Simulation summary

Within LAK with a full core hole on r2SCAN geometries, an O atom (neighbours Ga at 1.82 Å (which has 4 O), In at 2.02 Å (6 O), Zn at 2.06 Å (5 O)) in amorphous InGaZnO4 generated with a cooling rate of 270 K/ps (defect-free, melt-quenched sample 3, broadened by 1 eV, energy scale aligned to the experimental peak of ZnO) (remark: not checked against measurements; a learned potential made the glass) is found to have a peak cross-section of the O K-edge absorption (1st of 4 peaks) of 0.96 Mb, a peak cross-section of the O K-edge absorption (2nd of 4 peaks) of 0.79 Mb, a peak cross-section of the O K-edge absorption (3rd of 4 peaks) of 0.65 Mb and a peak cross-section of the O K-edge absorption (4th of 4 peaks) of 0.37 Mb. filled skutterudite Fe4LaP12 (structure optimized with r2SCAN) was studied in PBEsol + Boltzmann transport with a constant mean free path (remark: the same calculation in r2SCAN missed its lab check), where its apparent carrier density from the size of the mean Hall coefficient at 295 K equals 1.10 ×10²² cm⁻³ and its Hall mobility at 295 K per nm of mean free path equals 1.56 cm²/(V s).